crystal & system & method & remark & result \\
\hline
a free-standing (101) film of 6 cation layers cut from tetragonal (P42/nmc) Hf0.5Zr0.5O2 & indexed on a 3.6 × 3.6 × 5.2 Å cell, Hf and Zr in alternate planes, 1×2 cell, bare & one-shot HSE06 on r2SCAN+rVV10 orbitals and geometries & not checked against measurements; the k-mesh can miss a band edge & ionization potential (IP) at the face with the higher vacuum level 8.03 eV; IP (surface with the lower vacuum level) 7.99 eV; electron affinity χ on the side with the higher vacuum level 2.21 eV; χ (surface with lower E_vac) 2.18 eV; calculated energy gap (counting any surface states) 5.8 eV \\
M-phase (P21/c) HfO2 (110) film with 8 layers of metal ions and vacuum on both sides & unpassivated & HSE06 on r2SCAN+rVV10 geometries & this method missed its lab check; the k-mesh can miss a band edge & ionization energy from the bulk VBM averaged over both surfaces 6.86 eV \\